Calculations on sudovikovite (PtSe2) with rSCAN yield a N(E) within ~0.2 eV of EF of 0.165 states/eV per atom and an average Fermi velocity of 3.417 10⁵ m/s.